Calculated properties

compound & space group & method & average partial charge on manganese by Bader partitioning [e] & average partial charge on nickel by Bader partitioning [e] & average partial charge on germanium by Bader partitioning [e] \\
\hline
Mn2Ni9Ge & P4/mmm & r²SCAN & 0.69 & -0.17 & 0.18 \\